formula; case; theory; remark; base-10 logarithm of the uptake rate on Mo(110) relative to SiOCH at 150 °C
bare Mo(110) versus methylated amorphous SiO2 (a model of SiOCH), with 2.8 Si-CH3 and 1.4 OH per nm²; "initial uptake of tricarbonyl(trimethylenemethane)ruthenium after the inhibitor bis(dimethylamino)dimethylsilane (100 Pa; a layer with a one-molecule gap in each cell wherever it stays, which leaves SiOCH with none), precursor at 10 Pa"; transition-state theory on optB88-vdW//r2SCAN+rVV10 (no better than guessing on published processes); "r2SCAN+rVV10 missed its lab check on sticking probabilities; first steps on ideal surfaces, not a film's selectivity; one patch of a glass that a learned potential made; the slab may have a lower form; this approach missed its lab check on selectivity; uptake on Mo(110) may be too high; uptake on SiOCH may be too low"; 8.2